Simulation summary

| formula | symmetry | method | largest local moment [μB] | J$_s$ [T] | magnitude of the spin polarization at the Fermi level [%] | energy gain of the FM state over the most stable alternative spin configuration [meV per magnetic atom] |
|---|---|---|---|---|---|---|
| calcium cerium osmium silicide (CaCe$_2$Os$_3$Si$_3$) | P4/nmm | r²SCAN | 0.92 | 0.00 | 0.0 | -6 |